{"formula": "intermetallic Sr3Rh4Pb13", "sg": "Pm-3n", "xc": "r2SCAN meta-GGA", "E_f [eV/atom]": -0.38}
{"formula": "rubidium tin chloride Rb2SnCl6", "sg": "Fm-3m", "measured": "formation enthalpy -1529 kJ/mol (single crystal, 298 K)", "xc": "the RPA on formation and cohesion (on r2SCAN's orbitals)", "remark": "from white Sn", "formation energy in the random phase approximation [eV/atom]": -1.75}
{"formula": "manganese iridium oxide MnIrO4", "sg": "Cmmm", "xc": "r2SCAN meta-GGA", "net magnetic moment μ [μB per atom]": 0.35}
{"formula": "AgCdGaS3", "sg": "Cm", "xc": "r2SCAN+rVV10", "E_f [eV/atom]": -0.65}
{"formula": "barium indium oxide Ba3In2O6", "sg": "I4/mmm", "xc": "r2SCAN meta-GGA", "D_calc [g/cm³]": 6.41, "signed distance to the hull of all other phases (positive above) [meV/atom]": -16, "E_coh [eV/atom]": 4.95}
{"formula": "ZrAsTe", "sg": "Immm", "xc": "HSE06 hybrid DFT", "theoretical electronic band gap [eV]": 0.00}
{"formula": "YFeO3", "sg": "R-3c", "measured": "YFeO3 (Pnma): band gap 2.6 eV", "xc": "HSE06 hybrid DFT", "theoretical electronic band gap [eV]": 3.71}
{"formula": "Cd5TeS4", "sg": "P3m1", "xc": "r2SCAN+rVV10", "modulus of elasticity in shear [GPa]": 15, "elastic modulus (E) [GPa]": 41.2}